Zr3TaN4 [P4/mmm] / PBEsol / crystal density 9.28 g cm⁻³ / decomposition energy (negative if stable) 83 meV per atom / total density of states (TDOS) at E_F 0.35 per eV per atom
WP2 [Cmc21] / r²SCANh / ΔE_f -0.42 eV/atom
Fe3Co2B3 [I-42m], (211) surface / r2SCAN / surface energy 2.64 J m-2
Hf2Ge3Si [Amm2] / r2SCAN / mean atomic volume 17.4 Å³/atom
La₃Pd₄Ge₄ [Immm, #71] / r²SCAN+rVV10 / net magnetic moment μ 0.00 μB/atom
Ca₉Ir [P-3m1, #164] / r2SCAN (remark: the magnetic order is undecided) / largest atom-resolved magnetic moment 0.04 Bohr magnetons / μ_0M 0.02 T / absolute DOS spin polarization at E_F 12 %
BeAl15Hf7VO40 [P1] / r²SCAN0 / crystal density 5.61 g cm⁻³
Co9PtAl5Te2 [I4mm], (001) surface / r2SCAN / energy of fluorine adsorption with the regularized-restored SCAN (r²SCAN) functional 0.79 eV
Sc₂Mn₃Co [C2/m, #12] / r2SCAN / K_0 84 GPa
Pb₃HfO₈ [P-42₁m, #113] / r2SCAN / shear modulus G 66 GPa / Young's modulus (Y) 176 GPa
KNaZn2P2 [P-3m1] / r²SCAN+rVV10 / ΔE_f -0.56 eV/atom
LiB6 [Cmmm] / r2SCAN / ΔE_f -0.18 eV/atom
Ca₅Zn₃Ge₄O₁₆ [P-1, #2], Ca-site Co (CoCa) / r²SCAN, against HSE06's band edges / donor ionization energy ΔE_D from the conduction band edge 2.84 eV / depth of the deepest energy level introduced by cobalt 1.76 eV
HgSc₂HfS₆ [C2/m, #12] / G0W0 with the Wannier-Mott model (from r²SCAN) (remark: with the binding by the Wannier-Mott model) / calculated optical gap E_opt from G_0W_0 plus the Bethe-Salpeter equation 2.66 eV / lowest direct exciton energy (G0W0+BSE) 2.67 eV
TiRu3Al2 [P-3m1], (11-20) surface / r2SCAN / r2SCAN energy change on adsorption of N₂ without dissociation -1.61 eV
Mg21O20 [Pmmm] / r2SCAN / net magnetic moment μ 0.00 μB/atom
LuOs₂SiC [Cmcm, #63] / HSE06 / calculated E_g 0.00 eV
LaBr2 [P-3m1] / r²SCAN+rVV10 (remark: the magnetic order is undecided) / net magnetic moment μ 0.00 μB/atom
Zn3SnPN5 [P21] / r²SCAN+rVV10 / net magnetic moment μ 0.00 μB/atom
RbNbMo₂Se₆ [P-62m, #189] / r²SCAN+rVV10 / shear modulus G 22 GPa / Young's modulus (Y) 56 GPa
Li₃B₁₃N₁₄ [Pm, #6] / r²SCAN+rVV10 / crystal density 2.26 g cm⁻³ / decomposition energy (negative if stable) 53 meV per atom / E_coh 6.40 eV/atom
MgSiO3 [Pbca] / HSE06 / calculated smallest direct gap 6.77 eV; vs measured: band gap = 8.8 eV (enstatite, 300 K, normal-incidence specular reflectance)
BeAl₁₄SiC₁₂ [Cm, #8], H interstitial defect (Hᵢ) / r²SCAN, against HSE06's band edges / donor ionization energy ΔE_D from the conduction band edge 0.63 eV / acceptor energy level E_A measured from the top of the valence band 1.33 eV / depth ΔE of the deepest defect level from the closer of E_c and E_v 0.63 eV / formation energy of H_i⁺ at the VBM relative to H₂ gas 0.07 eV
SrLaAlGeO₆ [I-4, #82] / r2SCAN / calculated smallest direct gap 4.18 eV
K5Pa4Ir12Si12 [Cmmm], (010) surface / r²SCAN+rVV10 / WF 2.12 eV
Ca₂MoO₅ [C2, #5] / r2SCAN / calculated E_g 3.32 eV
Cu₂GeTeSe₂ [Imm2, #44] / r2SCAN / mean atomic volume 23.2 Å³/atom
BiIn(BO₃)₂ [R-3, #148], neutral O vacancy (VO), O-rich limit / HSE06 / defect formation energy 5.28 eV
Zn₃Sn₂Ge₅P₆ [I-43m, #217] / r2SCAN / crystal density 4.63 g cm⁻³ / decomposition energy (negative if stable) 17 meV per atom / E_coh 3.37 eV/atom
MoOsC [Pnnm, #58], Cu in dilute solid solution / r2SCAN / E_sol(Cu) 2.22 eV / Cu solution enthalpy at saturation 2.22 eV / volume change per Cu solute atom -1.5 Å3 / solution enthalpy difference (at saturation minus from the element) 0.00 eV
PdIn₁₄Ge₆S₂₈ [P-1, #2] / r²SCANh / mean atomic volume 22.7 Å³/atom
Cs₂CuP [Cmcm, #63] / HSE06 / calculated E_g 1.58 eV